DFT results

Sc3V2Si4 (#14) was studied in GGA-PBE, where its D_calc equals 3.98 g/cm3, its cohesive energy per atom equals 5.30 eV atom⁻¹ and its DOS at E_F equals 0.76 per eV per atom.
Within GGA-PBE, ZrCo5 (#191) is found to have a D_calc of 8.24 g/cm3, a ΔE vs. competing phases of 63 meV per atom, a cohesive energy per atom of 5.34 eV atom⁻¹ and a DOS at E_F of 1.41 per eV per atom.
LiSbO3 (#70) was studied in GGA-PBE, where its D_calc equals 4.75 g/cm3, its ΔE vs. competing phases equals 66 meV per atom and its cohesive energy per atom equals 4.32 eV atom⁻¹.
Li11Ga3 (#10) was studied in GGA-PBE, where its D_calc equals 2.05 g/cm3, its ΔE vs. competing phases equals 7 meV per atom, its cohesive energy per atom equals 2.02 eV atom⁻¹ and its DOS at E_F equals 0.35 per eV per atom.
Within r²SCAN+rVV10, HfNbSCl7 (#2) is found to have a D_calc of 3.52 g/cm3 and a cohesive energy per atom of 4.36 eV atom⁻¹.
Within r²SCAN, KLiBe2As2 (#164) is found to have a D_calc of 3.14 g/cm3, a ΔE vs. competing phases of 25 meV per atom and a cohesive energy per atom of 3.17 eV atom⁻¹.
CoCrGe2O6(OH)2 (#1) was studied in r²SCAN, where its D_calc equals 5.59 g/cm3, its ΔE vs. competing phases equals 48 meV per atom and its cohesive energy per atom equals 4.74 eV atom⁻¹.
Within r²SCAN+U, Cs12Cr5O16F7 (#146) is found to have a D_calc of 3.96 g/cm3 and a ΔE vs. competing phases of 39 meV per atom.
W2NiBeSi2 (Cmcm) was studied in r²SCAN, where its D_calc equals 11.54 g/cm3, its ΔE vs. competing phases equals 28 meV per atom, its cohesive energy per atom equals 5.96 eV atom⁻¹ and its DOS at E_F equals 0.31 per eV per atom.
Within r²SCAN+U, SrVO3 (#140) is found to have a D_calc of 5.39 g/cm3 and a ΔE vs. competing phases of -3 meV per atom.
Hf3Co4CuB2 (#127) was studied in r²SCAN, where its D_calc equals 11.37 g/cm3, its cohesive energy per atom equals 5.82 eV atom⁻¹ and its DOS at E_F equals 0.394 per eV per atom.
NaLaAsH (#187) was studied in GGA-PBE, where its D_calc equals 5.05 g/cm3 and its cohesive energy per atom equals 3.34 eV atom⁻¹.
Within r²SCAN+rVV10, AcCl3 (#176) is found to have a D_calc of 4.84 g/cm3, a ΔE vs. competing phases of -1471 meV per atom and a cohesive energy per atom of 4.91 eV atom⁻¹. In the lab, it shows a density of 4.81 g/cm³.
LuOCl (#12) was studied in r²SCAN, where its D_calc equals 6.34 g/cm3, its ΔE vs. competing phases equals 37 meV per atom and its cohesive energy per atom equals 6.17 eV atom⁻¹.
Within r²SCAN, MnBeGe (#129) is found to have a D_calc of 5.72 g/cm3, a ΔE vs. competing phases of 159 meV per atom, a cohesive energy per atom of 3.65 eV atom⁻¹ and a DOS at E_F of 0.33 per eV per atom.
HfV2 (Imma) was studied in GGA-PBE, where its D_calc equals 9.49 g/cm3, its cohesive energy per atom equals 5.69 eV atom⁻¹ and its DOS at E_F equals 2.40 per eV per atom. As measured, HfV2 (Laves C15, Fd-3m) has a density of 9.3 g/cm³.
Within r²SCAN, Ni11Fe4S16 (P3m1) is found to have a D_calc of 5.05 g/cm3, a ΔE vs. competing phases of 22 meV per atom, a cohesive energy per atom of 4.26 eV atom⁻¹ and a DOS at E_F of 0.34 per eV per atom.
Within r²SCAN, CuFeO2 (#33) is found to have a D_calc of 5.44 g/cm3, a ΔE vs. competing phases of 97 meV per atom and a cohesive energy per atom of 4.71 eV atom⁻¹. In the lab, CuFeO2 (delafossite, R-3m) shows a density of 5.503 g/cm³ (calculated from lattice constants, X-ray cell).
Within r²SCAN+rVV10, HfF3 (Pm-3m) is found to have a D_calc of 5.44 g/cm3, a cohesive energy per atom of 5.77 eV atom⁻¹ and a DOS at E_F of 0.433 per eV per atom.
Within r²SCAN+D4, (P3N3Br2Cl4)(Br2) (#8) is found to have a D_calc of 2.70 g/cm3 and a ΔE vs. competing phases of 54 meV per atom.
Within r²SCAN+U, Rb7V2F11 (#65) is found to have a D_calc of 3.88 g/cm3 and a ΔE vs. competing phases of 57 meV per atom.
Co2Ge (#62) was studied in GGA-PBE, where its D_calc equals 9.07 g/cm3, its ΔE vs. competing phases equals 12 meV per atom, its cohesive energy per atom equals 4.72 eV atom⁻¹ and its DOS at E_F equals 0.95 per eV per atom. In experiments on Co2Ge (hexagonal, P63/mmc), the density is 8.91 g/cm³.
Within r²SCAN, palmierite-type Ba3Nb2O8 (#166) is found to have a D_calc of 5.32 g/cm3 and a cohesive energy per atom of 6.37 eV atom⁻¹.
Ni(SCN)2 (#12) was studied in r²SCAN+rVV10, where its D_calc equals 2.65 g/cm3, its ΔE vs. competing phases equals 313 meV per atom and its cohesive energy per atom equals 5.05 eV atom⁻¹.
Within r²SCAN+rVV10, K2GdInSe4 (#121) is found to have a D_calc of 4.89 g/cm3, a ΔE vs. competing phases of 119 meV per atom and a cohesive energy per atom of 3.90 eV atom⁻¹.
PbU2O4Br4 (#12) was studied in r²SCAN+rVV10, where its D_calc equals 6.42 g/cm3, its ΔE vs. competing phases equals 19 meV per atom and its cohesive energy per atom equals 5.36 eV atom⁻¹.
Ta4Zn3 (P6/mmm) was studied in r²SCAN, where its D_calc equals 13.73 g/cm3, its ΔE vs. competing phases equals -6 meV per atom, its cohesive energy per atom equals 5.31 eV atom⁻¹ and its DOS at E_F equals 0.37 per eV per atom.
Li2MgZr2Cd (#156) was studied in r²SCAN, where its D_calc equals 4.14 g/cm3, its ΔE vs. competing phases equals 123 meV per atom, its cohesive energy per atom equals 2.88 eV atom⁻¹ and its DOS at E_F equals 0.73 per eV per atom.
Within r²SCAN+U, CaCoF4 (P2/c) is found to have a D_calc of 3.88 g/cm3 and a ΔE vs. competing phases of 15 meV per atom.
CsZr2V3O12 (R-3c) was studied in GGA-PBEsol, where its D_calc equals 3.55 g/cm3.
Within r²SCAN, LaSi2 (#131) is found to have a D_calc of 4.97 g/cm3, a ΔE vs. competing phases of 16 meV per atom and a DOS at E_F of 0.49 per eV per atom. When LaSi2 (tetragonal, I41/amd) is measured, the density is 5.14 g/cm³ (theoretical density).
YW2Ga4 (I4/mmm) was studied in r²SCAN, where its D_calc equals 10.42 g/cm3, its ΔE vs. competing phases equals 108 meV per atom, its cohesive energy per atom equals 4.74 eV atom⁻¹ and its DOS at E_F equals 0.44 per eV per atom.